First-principles data

| crystal | space group | functional | net magnetization [Bohr magnetons per atom] |
|---|---|---|---|
| Ti5TaAlSnO | Pmn2_1, #31 | DFT (PBEsol) | 0.00 |